Task: estimate the r²SCAN+rVV10 result for trimethylaluminium adsorbed on amorphous Al2O3 with 7.2 OH/nm² (lateral cell area: 1.11 nm²) (remark: includes a surface proton's move; one patch of a glass that a learned potential made; the slab has a lower form).
Answer: shortest distance from the molecule's Al to the surface's O 1.90 Å and net Bader charge of the adsorbed molecule 0.04 e